First-principles data

formula & space group & theory & mean atomic volume [Å³/atom] \\
\hline
AsIn3S6 & P-1 & r²SCAN+rVV10 & 22.8 \\